Compound & Space group & Method & Remark & Energy of formation [eV/atom] \\
\hline
trirutile-type MgBi$_2$O$_6$ & - & MACE-MPA-0 (machine-learned potential) & - & -1.4 \\
ordered MgHf$_{0.5}$Zr$_{0.5}$O$_3$ & Fm$\bar{3}$m & DFT-PBE & doubtful: it includes the strain energy of another functional's geometry & -2.6 \\